DFT results

| Formula | Symmetry | System | Functional | Remark | Result |
|---|---|---|---|---|---|
| P42/mnm MgF2(101) on I-4 InPS4(100) | - | - | r2SCAN+rVV10 | - | work of separation 0.183 J/m²; shortest distance across 2.74 Å; interface dipole 0.322 eV |
| cementite-type Fe3B | - | - | DFT (r2SCAN) | - | bulk modulus 210 GPa |
| Ima2 Ba2In2O5(100) on P42/mnm GeO2(110) | - | - | r2SCAN+rVV10 with HSE06 band edges | - | valence offset (film less substrate) 3.09 eV; conduction offset (film less substrate) 1.52 eV |
| LuMo/a-Al2O3 interface | - | - | r2SCAN with HSE06 band edges | a learned potential made the glass; doubtful | hole barrier 4.92 eV |
| Mo0.5W0.5Se2 on WSeTe | - | - | r2SCAN+rVV10 | - | binding energy 17.8 meV/Å²; spacing 3.75 Å; interface dipole 0.0934 eV |
| Sr3P2O8(0001)/rhombohedral Al2O3(01-12), lattice match 2 | - | - | r2SCAN+rVV10 with HSE06 band edges | - | valence offset (film less substrate) -0.714 eV; conduction offset (film less substrate) -1.38 eV |
| bilayer with PtTeSe on top of ZrSSe | - | - | r2SCAN+rVV10 with HSE06 band edges | - | electron barrier from the lower sheet into the upper 0.374 eV |
| RbTmS2(10-14)/MoSe2(0001) interface | - | - | r2SCAN+rVV10 | - | work of separation 0.333 J/m²; shortest distance across 3.48 Å; interface dipole -0.412 eV |
| Ta2Te3(20-1) contact to AlInAs2(100) [zincblende (110)] | - | - | r2SCAN+rVV10 with HSE06 band edges | this method failed a lab check: a barrier's change between two metals on one substrate | electron barrier 0.955 eV; hole barrier 0.443 eV |
| P4/nmm LaOF(100) on I-42d CuGaSe2(101), fit 2 | - | - | r2SCAN+rVV10 with HSE06 band edges | - | valence offset (film less substrate) -2.02 eV; conduction offset (film less substrate) 3.01 eV |
| L12 Cu3Al | Pm-3m | (100) surface | DFT (r2SCAN) | - | surface energy 1.77 J/m² |
| Ba3Sn2P4 | P21/c, #14 | - | hybrid DFT (HSE06) | - | theoretical least direct gap 1.43 eV; theoretical band gap with spin-orbit coupling 1.34 eV |
| CoGa(110)/NbIr3(110) interface | - | - | r2SCAN+rVV10 | - | work of separation 4.68 J/m²; shortest distance across 2.56 Å; contact potential 0.367 eV |
| cubic GeTe(111)/La2O2Se(0001) interface | - | - | r2SCAN+rVV10 | - | work of separation 0.534 J/m²; shortest distance across 3.02 Å; interface dipole 0.373 eV |
| AlP(111)A/RbTmO2(10-14) interface | - | - | r2SCAN+rVV10 | - | work of separation 1.25 J/m²; shortest distance across 1.84 Å; interface dipole 3.48 eV |
| junction between Si0.46875Ge0.5Sn0.03125 and SiGe (Ge content 81.25%), pseudomorphic on Si0.5Ge0.5(001) | - | - | HSE06 + SOC | - | electron barrier from the first layer into the second 0.122 eV; hole barrier from the first layer into the second -0.205 eV; theoretical first layer's gap 0.896 eV; theoretical second layer's gap 0.812 eV |
| Zr-terminated Zr2SnC(0001) covered by Pb(111) | - | - | r2SCAN+rVV10 | - | work of separation 2.89 J/m²; work of adhesion (at most twice the metal's surface energy) 0.931 J/m²; contact angle 0 degrees; spacing 2.56 Å |
| BiOCl on MoSSe | - | - | r2SCAN+rVV10 with HSE06 band edges | this method failed a lab check: barrier for holes | hole barrier from the lower sheet into the upper 2.65 eV |
| Pnma GaO2H(100) on Fm-3m Mg2Si(111) | - | - | r2SCAN+rVV10 | - | work of separation 0.753 J/m²; shortest distance across 2.04 Å; interface dipole -0.246 eV |
| junction between SiGe (Ge content 87.5%) and Si, pseudomorphic on Ge(110) | - | - | HSE06 + SOC | - | electron barrier from the first layer into the second -0.412 eV; hole barrier from the first layer into the second 0.490 eV; theoretical first layer's gap 0.767 eV; theoretical second layer's gap 0.845 eV |
| Mg3Hf/a-ZrO2 interface | - | - | r2SCAN with HSE06 band edges | a learned potential made the glass; doubtful | hole barrier 4.43 eV |
| 1L-MoTe2 supported on Td-WTe2 | - | - | r2SCAN+rVV10 with HSE06 band edges | this method failed a lab check: a barrier's change between two contacts, against spectra | electron barrier 1.01 eV; hole barrier 0.367 eV |
| Fm-3m RbCl(110) on Pnma Sb2S3(100) | - | - | r2SCAN+rVV10 with HSE06 band edges | - | valence offset (film less substrate) -1.75 eV; conduction offset (film less substrate) 2.76 eV |
| polar orthorhombic ZrO2(210)/AlGaN2(100) [wurtzite (11-20)] interface | - | - | r2SCAN+rVV10 | - | work of separation 2.13 J/m²; shortest distance across 1.81 Å; interface dipole -0.513 eV |